Simulation summary

When In<sub>3</sub>PSb<sub>2</sub> (11-20) in P3m1, #156 (4.5 Å thick layer) is calculated with PET-MAD-S 1.6 (machine-learned potential), the surface energy σ is 0.40 J/m².

As measured, O2Ti (anatase, I41/amd) has a mean surface energy of 0.7 J/m². We ran PBE on anatase O<sub>2</sub>Ti (110) in I4<sub>1</sub>/amd, #141 (6.7 Å thick layer) (remark: doubtful: it includes the strain energy of another functional's geometry) and found that its surface energy σ is 1.21 J/m².

We ran PBEsol on the (11-20) surface plane of nickeline (AsNi) (3.6 Å thick layer) and found that its surface energy σ is 0.81 J/m².

When Al<sub>2</sub>As<sub>3</sub>In<sub>2</sub>P (010) in Cm, #8 (4.1 Å thick layer) is calculated with LDA (remark: doubtful: it includes the strain energy of another functional's geometry), the surface energy σ is 0.66 J/m².

When the (10-10) surface of MoCrC2 in P-3m1 (4.9 Å film) is calculated with r²SCAN (remark: doubtful: it includes the strain energy of another functional's geometry), the surface energy σ is 2.36 J/m².

When double perovskite Ba<sub>2</sub>NbO<sub>6</sub>Y (110) (8.9 Å thick layer) is calculated with r²SCAN, the surface energy σ is 1.43 J/m².

We ran MACE-MPA-0 (machine-learned potential) on Ga<sub>2</sub>NP (100) in Pmn2<sub>1</sub>, #31 (7.0 Å thick layer) and found that its surface energy σ is 0.45 J/m².

When Th2S3-type O<sub>3</sub>Ti<sub>2</sub> (001) in Pnma, #62 (12.3 Å thick layer) is calculated with SevenNet-l3i5 (machine-learned potential), the surface energy σ is 1.57 J/m².

We ran r²SCAN on Al<sub>2</sub>Ti (100) in Cmmm, #65 (5.9 Å thick layer) (remark: doubtful: it includes the strain energy of another functional's geometry) and found that its surface energy σ is 1.88 J/m².

When the (010) surface of CoNiB in Ima2 (7.4 Å film) is calculated with MACE-MPA-0 (machine-learned potential), the surface energy σ is 3.09 J/m².

We ran PBEsol on the (10-10) surface of MoP in P63/mmc (5.5 Å film) and found that its surface energy σ is 1.81 J/m².

We ran PET-OMat-S+D3(BJ) (machine-learned potential) on the (11-20) surface of Sr2H3I in P-3m1 (10.6 Å film) and found that its surface energy σ is 0.59 J/m².

We ran r²SCAN on the (110) surface plane of roquesite (CuInS<sub>2</sub>) (5.8 Å thick layer) and found that its surface energy σ is 0.52 J/m².

We ran PBE on C<sub>3</sub>NbTaW (110) in I4mm, #107 (4.4 Å thick layer) (remark: doubtful: it includes the strain energy of another functional's geometry) and found that its surface energy σ is 1.38 J/m².

Experiment gives Cu (Fm-3m) a mean surface energy of 1.725 J/m². We ran PBE on hcp Cu (10-10) (13.1 Å thick layer) (remark: doubtful: it includes the strain energy of another functional's geometry) and found that its surface energy σ is 1.77 J/m².

We ran PBEsol on CuInSe<sub>2</sub> (11-20) in P3m1, #156 (8.1 Å thick layer) and found that its surface energy σ is 0.32 J/m².

We ran PET-OMat-S (machine-learned potential) on the (100) surface of Hf6CN5 in C2/m (6.8 Å film) and found that its surface energy σ is 1.05 J/m².

We ran rigid-ion Morse (force field) on hexagonal Gd<sub>2</sub>O<sub>3</sub> (0001) in P-3m1, #164 (11.5 Å thick layer) and found that its surface energy σ is 0.55 J/m².

We ran PET-OMAD-S (machine-learned potential) on Ge<sub>2</sub>W (110) in I4/mmm, #139 (4.7 Å thick layer) and found that its surface energy σ is 1.68 J/m².

As measured, N4Si3 (phase not stated) has a mean surface energy of 1.8 J/m² (clean powder surface). We ran LDA on beta-N<sub>4</sub>Si<sub>3</sub> (0001) (7.3 Å thick layer) (remark: doubtful: it includes the strain energy of another functional's geometry) and found that its surface energy σ is 3.11 J/m².

We ran LDA on L12 PdPt<sub>3</sub> (111) (9.1 Å thick layer) (remark: doubtful: it includes the strain energy of another functional's geometry) and found that its surface energy σ is 2.03 J/m².

When the (001) surface of AuSb2 in Pa-3 (10.0 Å film) is calculated with MACE-MPA-0 (machine-learned potential), the surface energy σ is 0.35 J/m².

We ran PBEsol on Rh₂NdSi₂(100) in I4/mmm, tetragonal (8.1 Å thick film) and found that its surface energy σ is 2.03 J/m².

We ran revPBE on L12 Ag<sub>3</sub>Mg (111) in Pm-3m, #221 (4.7 Å thick layer) (remark: doubtful: it includes the strain energy of another functional's geometry) and found that its surface energy σ is 0.59 J/m².